Calculated properties

[DFT-r2SCAN] FeLa₂C₄ (No. 72): plasma energy = 1.88 eV, RMS Fermi velocity = 2.32 ×10⁵ m/s, ρ·λ = 34.0 ×10⁻¹⁶ Ω m², ħω_p,min = 1.10 eV, maximum Drude plasma frequency = 2.73 eV, ρλ along the most favorable axis = 17.5 ×10⁻¹⁶ Ω m²